Computed values

a freestanding (100)-oriented HfO<sub>2</sub> thin film 6 cation layers thick, cut from the ferroelectric orthorhombic Pca2_1 phase (polar axis c, 1×2 cell, bare, doped with 1 La for Hf and 1 interstitial H per 51 Å² cell, dopants in the outermost cation layer) was studied in LDA on r2SCAN+rVV10 geometries (remark: the same calculation in r2SCAN+rVV10 missed its lab check; the doped film is only metastable; the doped film is only metastable with the dopants in the middle), where its energy of segregation from the slab's innermost layers (negative when energetically favourable) equals -2.673 eV per La.